DFT results

- tetragonal Ti3CrN4 (titanium chromium nitride) [P4/mmm, No. 123]: DFT-r2SCAN lattice constant a 2.988 Å, lattice constant c 8.430 Å, density 5.553 g/cm³, mean distance to the nearest neighbour 2.090 Å, mean distance from Ti to its 6 nearest neighbours 2.114 Å
- hcp yttrium: DFT (LDA) density of states within about 0.2 eV of the Fermi level 1.895 states/eV per atom
- baddeleyite-type titania (001) [P21/c, No. 14], slab thickness = 4.9 Å: DFT-r2SCAN electron affinity 4.64 eV [lab value: TiO2 (rutile, P42/mnm): electron affinity 4 eV (single crystal, vacuum-reduced n-type, derived using Au work function 4.9 eV, Au Schottky barrier height)]
- monoclinic Li2TaNbO6 (lithium tantalum niobium oxide) [C2, No. 5]: DFT-r2SCAN (remark: doubtful) hole mass (harmonic mean over directions) 1.456 m_e
- SnC [P63mc], N substituting for C (site 2 of 3), 1 in 24: r²SCAN+D3(BJ) (remark: doubtful: the moment doesn't fit the electron count, so bands are partly filled on this k-mesh) net spin moment of the cell 0.554 μB, largest spin moment on one atom 0.073 μB
- tetragonal ordered Mg0.6Zn0.4O (110) [I4/mmm, No. 139], slab thickness = 6.4 Å: DFT-PBE electron affinity 2.73 eV
- rhombohedral MoSTe [R3m, No. 160], ultrathin sheet, 2 monolayers: r²SCAN+D3(BJ) cleavage energy 0.64 J/m²
- MgSiSb2 [Pna21], (010) surface, 9.0 Å film: DFT-PBE mean distance to the nearest neighbour 2.629 Å, distance between the film's outermost nuclei 7.899 Å, shortest distance between two atoms 2.487 Å
- orthorhombic Al3As4In3P2 [C222, No. 21]: WC (remark: doubtful: it includes the strain energy of another functional's geometry) energy of formation -0.34 eV per atom
- rhombohedral CGeSi2 (11-20) [R3m, No. 160], slab thickness = 7.0 Å: DFT-PBEsol density of states within about 0.2 eV of the Fermi level 0.231 states/eV per atom
- monoclinic GaAlO3 [C2/m], neutral O vacancy (next to 3 Al and 1 Ga), 30-atom cell: DFT (LDA) mean outward shift of the defect site's first shell of neighbours -0.025 Å, largest shift of a host atom 0.370 Å
- WPb2 [P6222], (0001) surface, 12.7 Å film: DFT-PBE mean distance to the nearest neighbour 2.909 Å, distance between the film's outermost nuclei 10.78 Å, shortest distance between two atoms 2.722 Å